DFT results

Calculations on AlHTe [Pmn2₁] with HSE06 yield an ε_inf of 4.32, a lowest zone-center optical phonon frequency of 48 cm-1 and a highest phonon frequency at Γ with the non-analytical term correction of 1935 cm-1.

Calculations on CsHg₄Cl₅ [Cm] with r²SCAN yield an ε_inf of 3.88.

Calculations on Pb3(CO3)2F2 [C2] with r²SCAN yield an ε_inf of 3.68.

Calculations on Na₂Ca₂ThO₅ [C2/m] with r²SCAN yield an ε_inf of 3.42, a lowest zone-center optical phonon frequency of 61 cm-1 and a highest phonon frequency at Γ with the non-analytical term correction of 630 cm-1.

Calculations on CsCu3Se2 [P-3m1] with r²SCAN yield an ε_inf of 5.05, a lowest zone-center optical phonon frequency of 57 cm-1 and a highest phonon frequency at Γ with the non-analytical term correction of 339 cm-1.

With HSE06, we obtain for BeB₂O₄ [Cc] an ε_inf of 2.89, a lowest zone-center optical phonon frequency of 248 cm-1 and a highest phonon frequency at Γ with the non-analytical term correction of 1340 cm-1.

Calculations on Sb₄H₃Cl₉ [Pm] with r²SCAN yield an ε_inf of 3.29.

Calculations on RaSrHf₂O₆ [Cmmm] with r²SCAN yield an ε_inf of 4.25, a lowest zone-center optical phonon frequency of 44 cm-1 and a highest phonon frequency at Γ with the non-analytical term correction of 820 cm-1.

With r²SCAN, we obtain for Na3ScO2(N3)2 [C2/m] an ε_inf of 2.85, a lowest zone-center optical phonon frequency of 23 cm-1 and a highest phonon frequency at Γ with the non-analytical term correction of 2324 cm-1.

Calculations on ZrSnF₆ [R3̄] with r2SCAN+U yield an ε_inf of 2.37, a lowest zone-center optical phonon frequency of 40 cm-1 and a highest phonon frequency at Γ with the non-analytical term correction of 599 cm-1.